Simulation summary

Crystal  Symmetry  Case  Functional  Result
KAgSnF6  F-43m  -  PBE  formation energy -2.27 eV per atom
LiNbO3-type MgSiO3  -  uniaxial [0001] strain of -1.5%  PBE  energy relative to the unstrained cell 2.151 meV/atom; uniaxial stress, positive in tension -4.962 GPa